Formula & Symmetry & Method & Result \\
\hline
La$_3$ScAl$_8$ & P3m1 & r²SCAN & first-neighbor distance r(Al–Al) 2.75 Å; Sc–Al nearest-neighbor distance 3.25 Å; La–Al nearest-neighbor distance 3.26 Å \\
VIr$_5$ & Cmmm & r²SCAN & V–Ir nearest-neighbor distance 2.65 Å; first-neighbor distance r(Ir–Ir) 2.66 Å \\
TiMnCu$_4$Zn$_2$ & P4/mmm & r²SCAN & Cu–Zn nearest-neighbor distance 2.56 Å; Mn–Cu nearest-neighbor distance 2.56 Å; Ti–Cu nearest-neighbor distance 2.56 Å \\
K2UGeTe4 & P2/m & r²SCAN+rVV10 & U–Te nearest-neighbor distance 3.02 Å; Ge–Te nearest-neighbor distance 3.03 Å; K–Te nearest-neighbor distance 3.47 Å \\
CsTl2VSe4 & I-42m & r²SCAN+rVV10 & V–Se nearest-neighbor distance 2.28 Å; Tl–Se nearest-neighbor distance 3.13 Å; Cs–Se nearest-neighbor distance 3.53 Å \\
ThAg2P2 & P-3m1 & r²SCAN & Ag–P nearest-neighbor distance 2.62 Å; Th–P nearest-neighbor distance 2.91 Å \\
CaTiTaIr$_2$ & I-4m2 & r²SCAN & Ta–Ir nearest-neighbor distance 2.56 Å; Ti–Ir nearest-neighbor distance 2.56 Å; Ca–Ir nearest-neighbor distance 3.33 Å \\
Cs$_4$V$_2$S$_7$ & C2/m & r²SCAN+rVV10 & V–S nearest-neighbor distance 2.11 Å; Cs–S nearest-neighbor distance 3.32 Å \\
MgZn$_4$Al$_2$ & I4/mmm & r²SCAN & first-neighbor distance r(Al–Al) 2.57 Å; first-neighbor distance r(Zn–Zn) 2.57 Å; Mg–Zn nearest-neighbor distance 2.85 Å \\
SrPdWO$_6$ & P312 & r²SCAN & W–O nearest-neighbor distance 1.92 Å; Pd–O nearest-neighbor distance 2.00 Å; Sr–O nearest-neighbor distance 2.53 Å \\
Mg2HfZr & P21/m & r²SCAN & first-neighbor distance r(Hf–Hf) 3.03 Å; Hf–Zr nearest-neighbor distance 3.05 Å; first-neighbor distance r(Mg–Mg) 3.19 Å \\
Na$_5$SrTaP$_4$ & Cc & r²SCAN & Ta–P nearest-neighbor distance 2.38 Å; Na–P nearest-neighbor distance 2.85 Å; Sr–P nearest-neighbor distance 3.01 Å \\
LiTlVI$_6$ & C2 & r²SCAN+U+rVV10 & V–I nearest-neighbor distance 2.76 Å; Li–I nearest-neighbor distance 2.88 Å; Tl–I nearest-neighbor distance 3.18 Å \\
KBe2PH2 & Cmcm & r²SCAN & Be–H nearest-neighbor distance 1.51 Å; Be–P nearest-neighbor distance 2.16 Å; K–H nearest-neighbor distance 3.03 Å \\
CaSc$_2$Se$_4$ & Fd-3m & r²SCAN+rVV10 & Sc–Se nearest-neighbor distance 2.72 Å; Ca–Se nearest-neighbor distance 2.76 Å \\
SrCaMgSi$_2$O$_7$ & P2$_1$ & r²SCAN & Si–O nearest-neighbor distance 1.60 Å; Mg–O nearest-neighbor distance 1.93 Å; Ca–O nearest-neighbor distance 2.39 Å; Sr–O nearest-neighbor distance 2.54 Å \\
Pd$_5$CuAg$_2$ & I4/mmm & r²SCAN & Pd–Ag nearest-neighbor distance 2.71 Å; Pd–Cu nearest-neighbor distance 2.71 Å; first-neighbor distance r(Pd–Pd) 2.71 Å \\
Sr$_3$PdAu$_2$ & Cmmm & r²SCAN & Sr–Pd nearest-neighbor distance 3.22 Å; Sr–Au nearest-neighbor distance 3.26 Å \\
Li3Np2PuSe6 & C2/m & r²SCAN & Li–Se nearest-neighbor distance 2.86 Å; Np–Se nearest-neighbor distance 2.93 Å; Pu–Se nearest-neighbor distance 2.93 Å \\
LiIn & Fd-3m & r²SCAN & Li–In nearest-neighbor distance 2.96 Å; first-neighbor distance r(Li–Li) 2.96 Å \\
Sr$_8$Mg & I4/mmm & r²SCAN & Sr–Mg nearest-neighbor distance 3.84 Å; first-neighbor distance r(Sr–Sr) 4.04 Å \\
Ba$_2$YRhO$_6$ & Fm-3m & r²SCAN & Rh–O nearest-neighbor distance 1.96 Å; Y–O nearest-neighbor distance 2.21 Å; Ba–O nearest-neighbor distance 2.95 Å \\
CuAuSe$_2$ & C2/m & r²SCAN+rVV10 & Cu–Se nearest-neighbor distance 2.36 Å; Au–Se nearest-neighbor distance 2.44 Å \\
Y$_2$PbAt$_2$ & R-3m & r²SCAN+rVV10 & Y–Pb nearest-neighbor distance 3.06 Å; Y–At nearest-neighbor distance 3.27 Å \\